First-principles data

| Compound | Space group | System | Functional | Result |
|---|---|---|---|---|
| cubic ordered Cs0.5Rb0.5CdF3 | Fm-3m | - | revPBE+D3 | heat of formation -2.7 eV/atom |
| orthorhombic TiCrO4 | Cmmm | (0 1 0) facet, 9.7 Å thick | GGA-PBE | work function Φ 5.9 eV |
| Ti3Mo3Al2C4 | P3m1 | - | GGA-PBE | average DOS within approximately ±0.4 eV of the Fermi level 0.436 states/eV per atom |
| tetragonal IrCuAl4 | I422 | Ru substitutional on Ir (Ru_Ir), 1 out of 4 | GGA-PBE | average DOS within approximately ±0.4 eV of the Fermi level 0.427 states/eV per atom |
| Bi2InSbTe6 | Cm | - | LDA | calculated band gap 0.2 eV |
| cubic La3Co4Sn13 | Pm-3n | Al substitutional on Sn (Al_Sn) (12-fold site), 1 out of 26 | GGA-PBEsol | a-axis length 9.530 Å; mean dopant–neighbour distance over the 12 closest atoms 3.197 Å; relative change in mean atomic volume -0.555 % |
| tetragonal Zr2TaC2N | I4/mmm | (0 0 1) facet, 6.8 Å thick | r²SCAN | average DOS within approximately ±0.2 eV of the Fermi level 0.295 states/eV per atom |
| monoclinic Pt3PdGeSi3 | Pm | +1.5% biaxial strain in the (100) plane, indexed on the ordered cell | LAK | average DOS within approximately ±0.4 eV of the Fermi level 0.254 states/eV per atom |
| CoRu | - | (001) film, thickness ~12 Å, Al replacing the outermost Ru atoms | GGA-PBEsol | calculated band gap 0.0 eV |
| rhombohedral PbHgSe2 | R3m | sheet, 3 ML | r²SCAN+D3(BJ) | cleaving energy 0.3 J m-2 |
| 4H-SiC | - | neutral interstitial C (C_i), supercell size: 72 atoms | GGA-PBE | total spin moment m_s of the cell 2 μB; maximum atom-resolved spin moment 0.217 μB |
| tetragonal MoGeSi | I4mm | (1 1 0) facet, 6.9 Å thick | SevenNet-l3i5 (machine-learned potential) | surface energy γ 1.4 J m-2 |